DFT results

LAK on r2SCAN geometries gives hexagonal ZnO (P63mc) in which Ta substitutes for 1.39% of the Zn (dopant concentration 5.9×10²⁰ cm⁻³) (non-SOC calculation, ordered array of charge-neutral dopants, undoped r2SCAN cell parameters, dopant point group 3m) (remark: not checked against measurements; another form is close in energy, and other methods may prefer it) a shift on doping of the lowest level into which the valence band edge splits of -0.301 eV, a spectral weight of the lowest level into which the valence band edge splits of 16 %, a shift on doping of the second-lowest level into which the valence band edge splits of 0.038 eV and a spectral weight of the second-lowest level into which the valence band edge splits of 73 %.
HSE06 on r2SCAN geometries predicts that the 4H polytype of SiC (P6₃mc) with zinc substituted for 6.25% of its silicon atoms (3.0×10²¹ dopants per cm³) (ordered array of neutral impurities on hexagonal (h) sites, 4 nearest-neighbor C, pure host's r2SCAN lattice, local symmetry 3m, spin-orbit coupling neglected) (remark: not checked against measurements; another form is close in energy, and other methods may prefer it; its carriers are neither clearly free nor bound; the valence band edge is ill-defined) has a shift on doping of the lowest level into which the valence band edge splits (majority spin) of -0.238 eV, a spectral weight of the lowest level into which the valence band edge splits (majority spin) of 62 %, a shift on doping of the second-lowest level into which the valence band edge splits (majority spin) of 1.074 eV and a spectral weight of the second-lowest level into which the valence band edge splits (majority spin) of 30 %.
TASK on r2SCAN geometries predicts that GaAlAs2 (P-4m2) with O on 6.25% of the As sites (1.4×10²¹ cm⁻³) (ordered alloy, periodic array of neutral dopants, at the undoped r2SCAN lattice, site symmetry mm2, no spin-orbit coupling) (remark: not checked against measurements; another form is close in energy, and other methods may prefer it) has a shift on doping of the lowest level into which the valence band edge splits (majority spin) of -0.175 eV, a spectral weight of the lowest level into which the valence band edge splits (majority spin) of 79 %, a shift on doping of the second-lowest level into which the valence band edge splits (majority spin) of 1.674 eV and a spectral weight of the second-lowest level into which the valence band edge splits (majority spin) of 8 %.
r2SCAN on r2SCAN+rVV10 geometries gives 2H-phase MoS2 (P63/mmc) with 4.17% Ru-for-Mo substitution (dopant concentration 7.7×10²⁰ cm⁻³) (bulk, neutral dopants in a periodic supercell, pristine r2SCAN+rVV10 lattice constants, C2v site symmetry, SOC neglected) (remark: not checked against measurements; another form is close in energy, and other methods may prefer it; the valence band edge is ill-defined) a shift on doping of the lowest level into which the valence band edge splits of -0.108 eV, a spectral weight of the lowest level into which the valence band edge splits of 74 %, a shift on doping of the second-lowest level into which the valence band edge splits of 0.168 eV and a spectral weight of the second-lowest level into which the valence band edge splits of 21 %.
r²SCAN gives Al-substituted diamond (Fd-3m, Al/(Al+C) = 0.781%, Al content 1.4×10²¹ cm⁻³) (non-SOC calculation, ordered array of neutral impurities, host at its undoped r2SCAN lattice constants) (remark: not checked against measurements; its carriers are neither clearly free nor bound; the valence band edge is ill-defined) a shift on doping of the lowest level into which the valence band edge splits (minority spin) of -0.504 eV, a spectral weight of the lowest level into which the valence band edge splits (minority spin) of 44 %, a shift on doping of the second-lowest level into which the valence band edge splits (minority spin) of 0.535 eV and a spectral weight of the second-lowest level into which the valence band edge splits (minority spin) of 54 %.
r²SCAN predicts that GaN (P63mc) with Hf on 1.39% of the Ga sites (6.1×10²⁰ cm⁻³) (periodic array of neutral dopants, at the undoped r2SCAN lattice, no spin-orbit coupling) (remark: not checked against measurements) has a shift on doping of the lowest level into which the valence band edge splits of -0.376 eV, a spectral weight of the lowest level into which the valence band edge splits of 8 %, a shift on doping of the second-lowest level into which the valence band edge splits of -0.018 eV and a spectral weight of the second-lowest level into which the valence band edge splits of 89 %.
TASK on r2SCAN geometries gives Cd-substituted 3C-SiC (F-43m) at a doping level of 1.5×10²¹ atoms/cm³ (3.12% of Si lattice positions) (non-SOC calculation, ordered array of neutral impurities, host at its undoped r2SCAN lattice constants) (remark: not checked against measurements; the valence band edge is ill-defined) a shift on doping of the lowest level into which the valence band edge splits (majority spin) of -0.396 eV, a spectral weight of the lowest level into which the valence band edge splits (majority spin) of 45 %, a shift on doping of the second-lowest level into which the valence band edge splits (majority spin) of 0.278 eV and a spectral weight of the second-lowest level into which the valence band edge splits (majority spin) of 50 %.
LAK on r2SCAN geometries predicts that the 4H polytype of SiC (P6₃mc) with lead substituted for 2.78% of its silicon atoms (1.3×10²¹ dopants per cm³) (ordered array of neutral impurities on hexagonal (h) sites, 4 nearest-neighbor C, pure host's r2SCAN lattice, local symmetry 3m, spin-orbit coupling neglected) (remark: not checked against measurements; another form is close in energy, and other methods may prefer it) has a shift on doping of the lowest level into which the valence band edge splits of -0.365 eV, a spectral weight of the lowest level into which the valence band edge splits of 23 %, a shift on doping of the second-lowest level into which the valence band edge splits of 0.114 eV and a spectral weight of the second-lowest level into which the valence band edge splits of 74 %.